Simulation summary

TM predicts that cubic Fe12GeSi3 (#221) has a density of states within about 0.4 eV of the Fermi level of 0.857 states/eV per atom, a spin polarisation near the Fermi level of 10.20 % and a largest spin moment on one atom of 2.512 μB.
HSE06 gives the Sn_Ga defect (site 2 of 2) in tetragonal Mg-Sc-Ir-Ga compound MgScIr4Ga2 (#123) (doped with 25% tin) a density of states within about 0.4 eV of the Fermi level of 0.106 states/eV per atom.
r2SCAN+D3(BJ) predicts that the I_Te defect (site 1 of 4) in trigonal Hf3S2Te4 (#156) (on 1 of 16 sublattice sites) has a density of states within about 0.4 eV of the Fermi level of 0.251 states/eV per atom.
AM05 gives the Ni_Co defect in tetragonal cobalt silicide CoSi4 (#139) (on 1 of 5 sublattice sites) a density of states within about 0.4 eV of the Fermi level of 0.307 states/eV per atom.
r2SCAN predicts that the neutral Va_Ag defect (site 1 of 2) in monoclinic La-Ag-Zn compound LaAg4Zn8 (#12) (26 atoms per supercell) has a density of states within about 0.4 eV of the Fermi level of 0.451 states/eV per atom.
PBEsol gives hexagonal CMoNNb (#187) a density of states within about 0.4 eV of the Fermi level of 0.344 states/eV per atom.
HISS gives the neutral Ti_Cu defect in trigonal Ti-Rh-Cu compound Ti2Rh3Cu (#164) (36 atoms per supercell) a density of states within about 0.4 eV of the Fermi level of 0.383 states/eV per atom.
r2SCAN predicts that the neutral Va_Ta defect (site 2 of 2) in tetragonal tantalum molybdenum aluminum nitride Ta2MoAlN2 (#129) (48 atoms per supercell) has a density of states within about 0.4 eV of the Fermi level of 0.237 states/eV per atom.
r2SCAN+rVV10 predicts that Mn substituting for Co (site 2 of 3) in CoFe (P-3m1) (1 in 18) has a density of states within about 0.4 eV of the Fermi level of 0.422 states/eV per atom, a spin polarisation near the Fermi level of -42.19 %, a net spin moment of the cell of 85.88 μB and a largest spin moment on one atom of 3.362 μB.
HSE06 gives the Ge_C defect in tetragonal ruthenium cobalt aluminum carbide RuCo2AlC (#123) (doped with 16.7% germanium) a density of states within about 0.4 eV of the Fermi level of 0.236 states/eV per atom, a spin polarisation near the Fermi level of 14.74 %, a net spin moment of the cell of 12.2 μB and a largest spin moment on one atom of 1.598 μB.
r2SCAN+SOC gives Li substituting for Au in NbAu2 (P6/mmm) (1 in 18) a density of states within about 0.4 eV of the Fermi level of 0.356 states/eV per atom.
SOGGA11 gives the neutral Va_Co defect (site 1 of 2) in tetragonal Rh-Co-Al compound RhCo3Al4 (#123) (32 atoms per supercell) (remark: doubtful) a density of states within about 0.4 eV of the Fermi level of 0.457 states/eV per atom, a spin polarisation near the Fermi level of 0.61 % and a net spin moment of the cell of 0.236 μB.
r2SCAN predicts that Al substituting for B (6-fold site) in Ru2B3 (P63/mmc) (1 in 24) has a density of states within about 0.4 eV of the Fermi level of 0.219 states/eV per atom.
PBEsol gives the Pt_Au defect in tetragonal Mg-Au-Zn compound Mg3Au2Zn (#123) (on 1 of 16 sublattice sites) a density of states within about 0.4 eV of the Fermi level of 0.279 states/eV per atom.
r2SCAN+SOC predicts that the Hf_Zr defect in tetragonal Zr-Ni-Cu compound Zr4NiCu (#97) (on 1 of 16 sublattice sites) has a density of states within about 0.4 eV of the Fermi level of 1.089 states/eV per atom.
r2SCAN predicts that NaCl-type NpTe has a density of states within about 0.4 eV of the Fermi level of 1.673 states/eV per atom, a spin polarisation near the Fermi level of 73.97 % and a largest spin moment on one atom of 4.110 μB.
LDA predicts that a neutral N vacancy in Ti4ZnN2 (Cmcm) (42-atom cell) has a density of states within about 0.4 eV of the Fermi level of 0.541 states/eV per atom.
BEEF-vdW gives the neutral Ti_i defect in trigonal titanium tungsten phosphide TiWP2 (#164) (36 atoms per supercell) a density of states within about 0.4 eV of the Fermi level of 0.484 states/eV per atom.
r2SCAN+rVV10 gives tetragonal Zr-Au-Zn compound Zr2AuZn (#139) a density of states within about 0.4 eV of the Fermi level of 0.907 states/eV per atom.
rSCAN predicts that the neutral Ge_Ag defect in tetragonal calcium silver germanide CaAg2Ge2 (#139) (25 atoms per supercell) has a density of states within about 0.4 eV of the Fermi level of 0.255 states/eV per atom.
vdW-DF-C09 predicts that orthorhombic strontium magnesium zinc germanide SrMgZnGe2 (#22) has a density of states within about 0.4 eV of the Fermi level of 0.316 states/eV per atom.
r2SCAN predicts that the neutral Va_Al defect in tetragonal Y-Sc-Al compound YSc2Al (#123) (32 atoms per supercell) has a density of states within about 0.4 eV of the Fermi level of 1.328 states/eV per atom.
PBEsol predicts that the Sn_Pt defect in A15 PtV3 (on 1 of 8 sublattice sites) has a density of states within about 0.4 eV of the Fermi level of 1.157 states/eV per atom.
PBEsol predicts that the neutral Va_Hf defect (site 2 of 2) in tetragonal Mg-Hf-In compound MgHf4In5 (#123) (40 atoms per supercell) has a density of states within about 0.4 eV of the Fermi level of 0.571 states/eV per atom.
rev-vdW-DF2 gives the neutral Va_Cu defect in tetragonal Ir-Cu-Al compound IrCu2Al3 (#123) (24 atoms per supercell) a density of states within about 0.4 eV of the Fermi level of 0.319 states/eV per atom.
LDA gives a neutral Ti interstitial in HfTi3Ga2 (Pmc21) (24-atom cell) a density of states within about 0.4 eV of the Fermi level of 1.117 states/eV per atom.
PBEsol gives Pd2CuAs (Fm-3m) a density of states within about 0.4 eV of the Fermi level of 0.424 states/eV per atom.
PBEsol gives La3RuTe2 (I4/mmm) a density of states within about 0.4 eV of the Fermi level of 0.517 states/eV per atom.
optB86b-vdW gives Mg5Pd6Sn (P2/m) a density of states within about 0.4 eV of the Fermi level of 0.384 states/eV per atom.
r2SCAN+rVV10 gives the neutral O_i defect in cubic Zn-In compound ZnIn2 (#225) (24 atoms per supercell) (remark: doubtful) a density of states within about 0.4 eV of the Fermi level of 0.310 states/eV per atom.
r2SCAN predicts that Al substituting for Ga in LaPdGa (P31m) (1 in 9) has a density of states within about 0.4 eV of the Fermi level of 0.586 states/eV per atom.
HSE06 predicts that the In_Mg defect in tetragonal magnesium cobalt boride MgCo2B2 (#139) (on 1 of 5 sublattice sites) has a density of states within about 0.4 eV of the Fermi level of 0.128 states/eV per atom.